r2SCAN+rVV10 run on free-standing (011) slab of polar orthorhombic (Pca21) HfO2 with 8 cation layers, polar axis ∥ c, 1×2 cell (74 Å²), OH⁻ adsorption on the (+) face and H⁺ adsorption on the (−) face, 3 each per cell (remark: not checked against measurements; it may have no barrier to the lower form; only metastable) finished: bond length averaged over cation layer 1 counting inward from the face toward which the polarization points = 2.067 Å, bond length averaged over cation layer 2 counting inward from the face toward which the polarization points = 2.131 Å, bond length averaged over cation layer 3 counting inward from the face toward which the polarization points = 2.134 Å, bond length averaged over cation layer 4 counting inward from the face toward which the polarization points = 2.131 Å, bond length averaged over cation layer 5 counting inward from the face toward which the polarization points = 2.131 Å, bond length averaged over cation layer 6 counting inward from the face toward which the polarization points = 2.129 Å